Computed values

compound, case, theory, remark, initial-state chemical shift of the Zn 1s binding energy from its mean in the defect-free film [eV], initial-state chemical shift of the Zn 1s XPS binding energy from the same atom's defect-free value [eV]
"InGaZnO4 (amorphous, low density, 5.53 g/cm³)", "Zn atom (bonded to 4 O; 3.84 Å from the defect) at interstitial H (charge -1; as H on metal; nearest metals Ga at 1.7 Å, Zn at 1.8 Å, Zn at 2.1 Å, Zn at 3.3 Å and Ga at 3.7 Å)", r2SCAN meta-GGA, "not checked against measurements; a learned potential made the glass; usually not the lowest form at this charge; includes a lasting rearrangement of the glass; without the cell's charged background, about 0.2 eV higher per unit of positive charge; with the core hole its sign may differ", 0.06, -0.12